Mo3Se4 (R-3)
functional: HSE06 hybrid DFT
calculated widest gap near the Fermi level: 1.494 eV
calculated gap between filled and empty levels: 0.165 eV
observed: band gap = 0 eV (Chevrel phase, a metal, no gap)

Y3Cu2 (Cmmm)
functional: DFT (PBEsol)
formation energy: -0.2 eV per atom

orthorhombic SrIrIn₂ (Cmcm), K_{Sr} defect, 1 in 8
functional: r2SCAN meta-GGA
lattice constant a: 4.352 Å
lattice constant b: 11.11 Å
lattice constant c: 8.050 Å
mean distance from the doped site to its 13 nearest neighbours: 3.472 Å
change in volume per atom: 0.435 %

monoclinic CaAlSiN₃ (P2₁)
functional: DFT (PBEsol)
bulk modulus: 175 GPa

monoclinic CaRhZn (C2/m), neutral V_{Ca} defect, 36-atom cell
functional: HSE06 hybrid DFT
density of states within about 0.4 eV of the Fermi level: 0.373 states/eV per atom

rhombohedral Lu₂C₃N₆ (R32), Ge_{N} defect, 1 in 18
functional: r2SCAN+rVV10
net spin moment of the cell: 1 μB
largest spin moment on one atom: 0.100 μB

triclinic Sn₅Ge₂Si₅ (P1), Pb_{Sn} defect (site 1 of 5), 1 in 10
functional: DFT (PBEsol)
substitution energy: 0.6 eV

rhombohedral Y₈CN₃ (R3̄m)
functional: r2SCAN meta-GGA
lattice constant a: 7.065 Å
lattice constant c: 17.85 Å